Computed values

1. Zn/O co-substituted B1-GaN (Zn on 8.33% of cation sites, O on 8.33% of anion sites), stress-free, Ga44Zn4N44O4 SQS supercell, one configuration: r²SCAN+rVV10 effective coordination number of O 5.9, mean bond length of O 2.170 Å
2. IGZO (#10), magnesium incorporated on the zinc sublattice (Mg(Zn)), row-ordered Ga/Zn, charge state 0, Cs symmetry: r2SCAN mean distance from Mg to 4 O neighbours (for the defect's Mg) 1.977 Å, net spin moment 0 μB
3. decomposition of adsorbed SiCl3OCH(CH2N(CH3)2)(CH3) to adsorbed dmap and adsorbed SiCl3 on the Ni/Si-terminated (111) surface of NiSi, dmap: 1-dimethylamino-2-propoxide: optB88-vdW//rev-vdW-DF2 (remark: not checked against measurements) reaction energy (each species adsorbed separately) -0.83 eV
4. the reaction MoCl2* → MoCl* + Cl* on Mo(110) precovered with 7.1 Cl per nm², 1.12 nm² cell: rev-vdW-DF2 (remark: this method missed its lab check on clean surfaces' barriers; the layer rearranges into a higher form than its reference, and a lower one may exist; the saddle has no imaginary mode on a rigid slab) activation barrier from the adsorbed reactant 0.56 eV, reverse activation barrier from the separately adsorbed products 0.55 eV
5. a single Ru adatom on two layers of pseudomorphic Cu on Rh(111): RPBE (remark: the same calculation in r2SCAN+rVV10 missed its lab check on metal adatoms; the program warned about an electronic state; the added element's arrangement is assumed) adsorption energy from the free atom (negative if bound) -2.843 eV
6. wurtzite GaN, (0001) film at -1% biaxial strain: r²SCAN+rVV10 volume per cation site 22.27 Å³, c/a ratio 1.653, mean internal parameter u 0.3742, mean in-plane stress (positive if tensile) -4.8 GPa
7. YPtIn (P-62m), r2SCAN structure: HSE06 + Boltzmann transport with a constant mean free path (remark: the same calculation in r2SCAN missed its lab check; so anisotropic that a polycrystal's value can lie far from the mean) ordinary weak-field Hall coefficient at 295 K (negative if electron-like) (field along a) 2.10 ×10⁻¹⁰ m³/C, ordinary weak-field Hall coefficient at 295 K (negative if electron-like) (field along c) 9.34 ×10⁻¹⁰ m³/C, ordinary weak-field Hall coefficient at 295 K (negative if electron-like) (averaged over directions) 4.51 ×10⁻¹⁰ m³/C
8. one Co atom on free-standing graphene with a divacancy rebuilt as three pentagons and three heptagons: RPBE on r²SCAN+rVV10 geometries (remark: the same calculation in r2SCAN+rVV10 missed its lab check) binding energy (at its deepest site, against the free atom, positive if bound) 1.55 eV, energy relative to the free atom (at the transition state for passing through) 0.71 eV, energy relative to an adatom on the pristine sheet (at its deepest site) -1.42 eV, energy relative to an adatom on the pristine sheet (at the transition state for passing through) 0.85 eV
9. F-terminated Si(100)-(2×1) (one F per dimer atom), surface F atom (bonded to Si of the adsorbate; 0.3 Å above the adsorbate-free surface's top heavy atom) beside reacted SiHCl3 (split into Cl2FHSi (with F from the slab, with no bond to the surface) and Cl (on Si)), adsorbed at an areal density of 0.85/nm²: r²SCAN on r²SCAN+rVV10 geometries (remark: other products may be lower) Bader charge of F (ground state) -0.85 e, Bader charge of F (with the core hole, counting its charge) -0.04 e
10. bare Cu2O(111), ordered monolayer of the thiol C10H5F17S (R-SH → RS* + H*, R = 1H,1H,2H,2H-perfluorodecyl, H* on a surface anion), 2.15 molecules per nm², 2 per cell: rev-vdW-DF2 (remark: not checked against measurements; a non-stoichiometric surface may be more stable; includes a rearrangement of the surface) reaction energy per molecule (from the uncoated surface and the gas, negative if favourable) -2.65 eV, reaction energy per area (from the uncoated surface and the gas, negative if favourable) -5.7 eV/nm²
11. one Sb atom on a free-standing 1H-WS2 sheet with a WS3 vacancy complex cut from the top side, three S neighbours of the missing W being absent, adsorbed from above, 77-atom sheet supercell: r²SCAN+rVV10 highest filled level relative to the vacuum (on the atom's side) -5.40 eV, lowest empty level relative to the vacuum (on the atom's side) -5.02 eV
12. a-HfO2 (6.7 OH/nm²), reaction O-H* + Hf(MeCp)2Me2 → O-Hf(MeCp)2Me* + CH4 (Hf(MeCp)2Me2 = dimethylbis(methylcyclopentadienyl)hafnium), 1.19 nm² supercell, gas pressure 10 Pa: transition-state theory on optB88-vdW//r²SCAN+rVV10 (remark: r2SCAN+rVV10 missed its lab check on sticking probabilities; a higher saddle may lie on the way; an approximate top, which may be no true saddle; one patch of a glass that a learned potential made) log10 of the reverse rate constant in s⁻¹ (250 °C) -11.5, log10 of the reaction probability per collision (250 °C) -1.8
13. arsenic atom replacing sulfur in a free-standing 2H-WS2 monolayer: dielectric-dependent range-separated hybrid r²SCAN (remark: depends on the cell's size; such values missed their lab check) transition level above valence band (+1/0) 0.10 eV, transition level below conduction band (+1/0) 2.83 eV, transition level relative to the vacuum level (+1/0) -6.33 eV
14. gas-phase dissociative ionization e⁻ + MoOCl(NEt2) → MoO(NEt2) + Cl⁺ + 2 e⁻: B2GP-PLYP-D3(BJ)//ωB97X-D3(BJ) (remark: not checked against measurements; a ground state's spin is unsure) thermochemical threshold energy at 0 K 17.39 eV
15. gaseous OsCl3, name: osmium trichloride: PBE0-D3(BJ)//ωB97X-D3(BJ) electronic energy of the doublet relative to the quartet 0.50 eV
16. Si at the Σ7 (21-30)[0001] symmetric tilt grain boundary in hcp Ru, replacing Ru, 1.64 solute atoms per nm²: r2SCAN (remark: the solute changed the boundary's structure) shortest Si-Ru distance 2.34 Å, Bader charge of the Si solute 0.61 e, expansion normal to the boundary, relative to the clean one -0.09 Å
17. a-Al2O3 (7.2 OH/nm²), surface Al atom (bonded to 5 O; 1.9 Å below the adsorbate-free surface's top heavy atom) beside intact adsorbed CF2, adsorbed at an areal density of 0.90/nm²: r²SCAN ΔSCF on r²SCAN+rVV10 geometries (remark: its lab check passed, but had no case like this; one small patch, and a learned potential made the glass; the surface is metastable, as it has a lower form; at best metastable, as a reacted form is lower; a bond of the surface opens) core-level Al 2p3/2 binding-energy shift (relative to the substrate's own line) 0.51 eV, initial-state part of the Al 2p3/2 shift (relative to the substrate's own line) 0.18 eV, final-state (screening) part of the Al 2p3/2 shift (relative to the substrate's own line) 0.33 eV
18. N2H4 on θ = 0.25 ML O (fcc hollows, 2×2) on Ir(111), associative (non-dissociative) adsorption at 0.98 nm⁻²: RPBE (remark: not checked against measurements) adsorption energy (negative if bound) -1.04 eV
19. gas-phase reaction Hf(OEt)4 → Hf(OH)(OEt)3 + C2H4: transition-state theory on r²SCAN-D4//PBE0-D3(BJ) (remark: not checked against measurements) log10 of the high-pressure rate constant in s⁻¹ (200 °C) -15.4, log10 of the high-pressure rate constant in s⁻¹ (300 °C) -10.3, log10 of the high-pressure rate constant in s⁻¹ (400 °C) -6.8
20. zinc-blende boron nitride, fluorine incorporated on the nitrogen sublattice (F(N)), charge state +1, 1 unpaired electron, free-carrier scattering neglected, defect concentration 1 × 10²⁰ cm⁻³: r²SCAN + T-matrix and Boltzmann transport (remark: this method missed its lab check on dopants that give free carriers; leaves out scattering by the defect's spin or reorientation; rough, as an atom is too loosely held to be harmonic) mean phonon-defect scattering rate from the mass change alone (3 THz) 0.0036 ns⁻¹, mean phonon-defect scattering rate from the mass change alone (4 THz) 0.012 ns⁻¹, mean phonon-defect scattering rate from the mass change alone (6 THz) 0.065 ns⁻¹, mean phonon-defect scattering rate from the mass change alone (8 THz) 0.23 ns⁻¹, mean phonon-defect scattering rate from the mass change alone (12 THz) 1.8 ns⁻¹, mean phonon-defect scattering rate from the mass change alone (16 THz) 9.0 ns⁻¹
21. gaseous IrFCl3⁺, cation of: trichlorofluoroiridium: ωB97M-V//ωB97X-D3(BJ) ground-state spin multiplicity 1
22. surface step RhF6* + AlH3* → RhF5* + AlH3F* on the Al/Rh-terminated (110) face of RhAl: RPBE//rev-vdW-DF2 (remark: this method puts whole depositions too far uphill) reaction energy (each species adsorbed separately) -4.17 eV
23. freestanding Hf0.5Zr0.5O2 membrane with (-101) faces and 8 cation layers, derived from the monoclinic P21/c polymorph, alternating Hf and Zr planes, 1 NH3 adsorbed per 35 Å² cell on each surface: r²SCAN+rVV10 (remark: not checked against measurements; sensitive to the arrangement of H; the k-mesh can miss a band edge) electron affinity (from the bulk band edge, mean of both faces) 0.22 eV
24. the reaction B2* → 2 B* on Si-terminated tetragonal MoSi2(112): optB88-vdW//rev-vdW-DF2 (remark: the same calculation in rev-vdW-DF2 missed its lab check; the surface itself rearranges; the barrier may be far too high, as the path may not begin at the reactant's lowest pose; only an estimate, as no saddle converged) activation barrier from the adsorbed reactant 1.02 eV
25. amorphous mixed oxide of indium, gallium and zinc in the atomic proportions 1:1:2, O atom (bonded to 1 In, 1 Ga and 2 Zn; 3.79 Å from the defect) at an O vacancy holding one H (charge -1; as H on metal; the missing O was bonded to 2 In and 2 Zn; nearest metals Zn at 1.6 Å, In at 1.9 Å, Zn at 2.3 Å, In at 2.8 Å and Zn at 3.5 Å): LAK on r²SCAN geometries (remark: such values missed their lab check; a learned potential made the glass; metals trap two of the electrons, and in HSE06 such forms are almost never as stable as charge +1) quadrupole coupling C_Q of ¹⁷O 3.38 MHz
26. porous OSG (SiCOH) with CH3/Si = 2/3 (Si27C18O45H54 cell), reaction Si-O + H2O → Si-OH + H-O of one molecule with one Si-O bond, one site chosen for a low-lying TS, d(Si–O) = 1.61 Å, ∠Si–O–Si = 133°, 4 O on the attacked Si, 2 Si on the leaving O: r²SCAN+rVV10 (remark: not checked against measurements; the glass is a bond-switching model) energy of the molecule beside the bond before it reacts (relative to the free gas and the empty glass) -0.41 eV
27. polar orthorhombic (Pca2_1) HfO2, Y on 6.25% of cation sites, Gd on 6.25% of cation sites, compensating O vacancies on 3.12% of O sites, stress-free, Hf28Y2Gd2O62 SQS supercell, one configuration: PBEsol (remark: not checked against measurements) mean optical permittivity 4.99
28. iridium in place of aluminum at an asymmetric 52.2° Σ75 (3 -4 0)/(2 -11 10) grain boundary in IrAl with the CsCl structure, most stable configuration found, antisite areal density 2.98 nm⁻²: LAK + Landauer transport (remark: the same calculation in r2SCAN missed its lab check on pure metals' clean boundaries; may not be converged) specific resistance 10.4 fΩ m², mean electron reflection probability 74.5 %, Landauer conductance per area 0.07181 ×10¹⁵ S/m²
29. methylated a-SiO2 representing SiOCH, with surface densities of 2.8 nm⁻² for Si-CH3 and 1.4 nm⁻² for OH, reaction Mo(MeCp)(CO)2(NO) → Mo(MeCp)(CO)(NO)* + CO (Mo(MeCp)(CO)2(NO) = dicarbonyl(methylcyclopentadienyl)(nitrosyl)molybdenum), in-plane cell area 1.45 nm²: r²SCAN+rVV10 (remark: this method missed its lab check on barriers; from a constrained structure, not a true saddle; one patch of a glass that a learned potential made; the slab may have a lower form) activation barrier (from the adsorbed state) 1.81 eV, transition-state energy (relative to the separated reactants) 0.98 eV
30. isolated neutral Na–Y diatomic system, lowest state found, E_int/V_nn, with V_nn the nuclear repulsion energy: scalar-relativistic r²SCAN (remark: not checked against measurements) screening function (1.8 Å apart) 0.00141, screening function (2 Å apart) 0.000805, screening function (2.2 Å apart) 0.000444, screening function (2.4 Å apart) 0.000212, screening function (2.6 Å apart) 6.45e-05, screening function (2.8 Å apart) -1.86e-05
31. cubic yttrium oxide, arsenic incorporated on the yttrium sublattice (As(Y)), lattice site of multiplicity 8 and Wyckoff letter a, bonded to 6 O, bond lengths averaging 2.28 Å: HSE06 highest stable charge 2 e, lowest stable charge -2 e
32. amorphous mixed oxide of indium, gallium and zinc in the atomic proportions 5:1:6, O atom (bonded to 2 In and 2 Zn; 2.87 Å from the defect) at an O vacancy holding two H (charge 0; as two H on metals; the missing O was bonded to 3 In; nearest metals In at 2.0 Å, In at 2.4 Å, In at 2.5 Å, In at 2.6 Å and In at 3.1 Å): LAK on r²SCAN geometries (remark: such values missed their lab check; a learned potential made the glass; includes a lasting rearrangement of the glass) quadrupole coupling C_Q of ¹⁷O -1.14 MHz